Computed values

compound & space group & case & theory & remark & result \\
\hline
Ag$_4$ScMg & F$\bar{4}$3m & - & HSE06 hybrid DFT & - & formation energy per atom -0.1 eV per atom \\
Ta2Pt & I4/mcm & - & HSE06 hybrid DFT & doubtful: it includes the strain energy of another functional's geometry & formation energy per atom -0.6 eV per atom \\
MgZrZn & P4/nmm & +1.2% biaxial strain in the (001) plane & r2SCAN meta-GGA & without LO-TO splitting & highest phonon wavenumber at q = 0 (without LO–TO splitting) 243 cm-1 \\
Ti5Ir & P4/mmm & - & HSE06 hybrid DFT & - & mean density of states in a window of roughly ±0.2 eV centred on E$_F$ 0.791 states/eV per atom \\
MgFe$_2$Y$_3$ & P4/mmm & - & r2SCAN meta-GGA & doubtful: it relaxed to a cell whose proportions differ from the given one's by over 8% & mean density of states in a window of roughly ±0.2 eV centred on E$_F$ 0.915 states/eV per atom; spin polarization ratio near the Fermi energy -15.91 %; shear modulus (VRH average) 30.88 GPa; VRH Young's modulus 77.03 GPa; elastic stiffness coefficient c$_{11}$ 93.54 GPa; elastic stiffness coefficient c$_{12}$ 40.40 GPa \\
Sn$_4$Si$_5$Ge & Imm2 & - & r²SCAN+rVV10 & - & mean density of states in a window of roughly ±0.4 eV centred on E$_F$ 0.067 states/eV per atom; energy of mixing ΔE$_{mix}$ (reference states: Sn$_2$Si$_3$ and Sn$_2$Ge$_3$, both in space group Imm2) 2.928 meV/atom \\
BiTi$_3$ & Pm$\bar{3}$n & - & r2SCAN meta-GGA & - & crystallographic density D$_x$ 7.905 g/cc; average nearest-neighbor distance 2.724 Å; a 5.291 Å; average distance from the Ti site to its 14 nearest neighbors 3.075 Å \\
TiAl5 & C2/m & - & DFT (PBEsol) & - & volume 16 Å^3/atom \\